Calculated properties

Ba₂AlGaSn₂H₂ (P3m1), m/n superlattice, m = 1, n = 1 / PBEsol / CBM effective mass: 0.07 m_0
Ag₂ScAlO₄ (P2/c), m/n superlattice, m = 2, n = 2 / HISS / V/N: 12 Å3/atom
BaMg₂Pt (Cmcm) / HSE06 / calculated E_gap: 0.0 eV
In4Bi (P-3m1) / PBEsol (remark: doubtful: differences from other cells or methods may come from unequal k-meshes, smearings or other settings) / V/N: 27 Å3/atom